First-principles data

[SevenNet-0 (machine-learned potential)] Tl4Ag4S6TeSe in P1, ε_[001] = +1.2%, uniaxial: strain energy = 0.212 meV/atom, axial stress under uniaxial loading (tensile positive) = 0.205 GPa
[PBEsol+D3(BJ)] CClSb in I4mm, at 1.5 GPa: electron effective mass m* = 0.67 mₑ
[r²SCAN+SOC] Pd2V in Immm, -1% biaxial strain parallel to (010): electronic density of states near the Fermi level (within about 0.2 eV) = 0.785 states/eV per atom, mean Fermi speed = 4.274 10⁵ m/s
[rMS-RPBEl] V2Pt2S6TeSe in P1, no spin (remark: doubtful: it includes the strain energy of another functional's geometry): energy difference E − E_FM (reference initialized as FM) = 262.8 meV per V atom
[HSE06+D3(BJ)] Sn5S4Se6 in C2/m: computed min. direct gap = 1.590 eV
[HSE06+D3] POCl3 in Pmn21, at 3 GPa: atomic volume = 23.0 Å3/atom
[GGA-PBEsol] Ni3MoSi5 in P3m1: atomic volume = 13.3 Å3/atom
[MACE-MPA-0 (machine-learned potential)] Ti6MoNb in P4/mmm (remark: without LO-TO splitting): top zone-centre optical mode = 223 1/cm
[r²SCAN] Co2Ti2SiGe in Pmc21, ordering with Pmc21 symmetry, 67% of pairs unlike: electronic density of states near the Fermi level (within about 0.4 eV) = 0.709 states/eV per atom, E − E(Pmc21 order, 25% unlike pairs) = -0.794 meV/atom
[r²SCAN+rVV10] CSe2 in Pa-3, at 4 GPa: theoretical density = 4.048 g cm⁻³, nearest-neighbor distance averaged over all atoms = 1.687 angstrom, minimum distance from C to any other atom = 1.687 angstrom
[BEEF-vdW] Sn2NiPd3Sb6 in R-3, ε_biax = +1.5% in the (10-10) plane, all other strains zero: electronic density of states near the Fermi level (within about 0.4 eV) = 0.450 states/eV per atom
[GGA-PBEsol] MgRaSbH in P3m1: elastic modulus C13 = 20.53 GPa, elastic modulus C33 = 37.50 GPa, elastic modulus C44 = 28.81 GPa, Poisson's ratio from the Hill-averaged bulk and shear moduli = 0.221, longitudinal wave velocity of the polycrystalline aggregate = 3.379 km s⁻¹, aggregate shear-wave velocity V_S = 2.022 km s⁻¹